Simulation summary

Q: What does r2SCAN+rVV10 on rev-vdW-DF2 geometries give for an ordered monolayer of the thiol C12H10S (R-SH → RS* + H*, R = biphenyl-4-yl, H* on a surface anion) on clean α-Al2O3(0001) surface (2.56 × 10¹⁴ molecules/cm², 1 per cell) (remark: not checked against measurements)?
A: The reaction energy per molecule (from the uncoated surface and the gas, negative if favourable) is -2.01 eV.

Q: What does rev-vdW-DF2 give for an ordered monolayer of the thiol C18H38S (R-SH → RS* + H*, R = octadecyl, H* on a surface anion) on bare wurtzite ZnO(10-10) (4.47 × 10¹⁴ molecules/cm², 3 per cell) (remark: not checked against measurements)?
A: The reaction energy per molecule (from the uncoated surface and the gas, negative if favourable) is -3.17 eV and the reaction energy per area (from the uncoated surface and the gas, negative if favourable) is -14.2 eV/nm².

Task: estimate the optB88-vdW on rev-vdW-DF2 geometries result for an ordered monolayer of the thiol C10H5F17S (R-SH → RS* + ½ H2, R = 1H,1H,2H,2H-perfluorodecyl) on bare Au(111) (3.43 molecules per nm², 1 per cell) (remark: not checked against measurements; without the metal adatoms that real thiolates bind; without the herringbone reconstruction).
Answer: reaction energy per molecule (from the uncoated surface and the gas, negative if favourable) -1.68 eV

Task: estimate the optB88-vdW on rev-vdW-DF2 geometries result for an ordered monolayer of the amine C4H11N (R-NH2 → RNH2*, R = butyl) on clean Cu(100) (5.26 × 10¹⁴ molecules/cm², 2 per cell) (remark: not checked against measurements).
Answer: reaction energy per molecule (from the uncoated surface and the gas, negative if favourable) -0.99 eV

Q: What does optB88-vdW on rev-vdW-DF2 geometries give for an ordered monolayer of the thiol C11H24S (R-SH → RS* + H*, R = undecyl, H* on a surface anion) on WO3(001) (monoclinic, clean surface) (3.69 × 10¹⁴ molecules/cm², 2 per cell) (remark: not checked against measurements; protons moved, so the layer isn't quite the equation's product)?
A: The reaction energy per molecule (from the uncoated surface and the gas, negative if favourable) is -2.24 eV.

Task: estimate the BEEF-vdW on rev-vdW-DF2 geometries result for an ordered monolayer of the aminosilane C16H34F3NSi (O-H* + R-SiMe2(NMe2) → O-SiMe2R* + HNMe2, R = 12,12,12-trifluorododecyl) on α-SiO2(0001) (quartz) bearing 9.7 geminal Si-OH groups per nm² (1.95 × 10¹⁴ molecules/cm², 2 per cell) (remark: not checked against measurements).
Answer: reaction energy per molecule (from the uncoated surface and the gas, negative if favourable) -1.27 eV

Q: What does optB88-vdW on rev-vdW-DF2 geometries give for an ordered monolayer of the thiol C18H38S (R-SH → RS* + H*, R = octadecyl, H* on a surface anion) on bare GaN(10-10) surface (3.04 × 10¹⁴ molecules/cm², 1 per cell) (remark: not checked against measurements)?
A: The reaction energy per molecule (from the uncoated surface and the gas, negative if favourable) is -4.86 eV.

Task: estimate the rev-vdW-DF2 result for an ordered monolayer of the carboxylic acid C11H5F17O2 (R-COOH → RCOO* + ½ H2, R = 1H,1H,2H,2H-perfluorodecyl) on clean W(110) (3.54 × 10¹⁴ molecules/cm², 1 per cell) (remark: not checked against measurements; a carboxylate has bent over, and binds through its carbon too).
Answer: reaction energy per molecule (from the uncoated surface and the gas, negative if favourable) -2.84 eV and reaction energy per area (from the uncoated surface and the gas, negative if favourable) -10.0 eV/nm²

Task: estimate the optB88-vdW on rev-vdW-DF2 geometries result for an ordered monolayer of the amine C12H27N (R-NH2 → RNH2*, R = dodecyl) on ZrO2(-111) (monoclinic, clean surface) (2.25 × 10¹⁴ molecules/cm², 1 per cell) (remark: not checked against measurements).
Answer: reaction energy per molecule (from the uncoated surface and the gas, negative if favourable) -2.67 eV

Task: estimate the BEEF-vdW on rev-vdW-DF2 geometries result for an ordered monolayer of the thiol C11H24OS (R-SH → RS* + ½ H2, R = 11-hydroxyundecyl) on bare Ru(0001) (3.97 molecules per nm², 1 per cell) (remark: not checked against measurements).
Answer: reaction energy per molecule (from the uncoated surface and the gas, negative if favourable) -2.49 eV and work function of the uncoated surface 5.23 eV

Q: What does r2SCAN+rVV10 on rev-vdW-DF2 geometries give for an ordered monolayer of the phosphonic acid C11H25O3P (R-PO(OH)2 → RPO3H* + ½ H2, R = undecyl) on bare Co(0001) (3.81 molecules per nm², 1 per cell) (remark: not checked against measurements)?
A: The reaction energy per molecule (from the uncoated surface and the gas, negative if favourable) is -2.72 eV and the work function of the uncoated surface is 5.12 eV.

Q: What does optB88-vdW on rev-vdW-DF2 geometries give for an ordered monolayer of the thiol C6HF5S (R-SH → RS* + H*, R = pentafluorophenyl, H* on a surface anion) on HfO2(-111) (monoclinic, clean surface) (3.44 × 10¹⁴ molecules/cm², 3 per cell) (remark: not checked against measurements)?
A: The reaction energy per molecule (from the uncoated surface and the gas, negative if favourable) is -1.81 eV.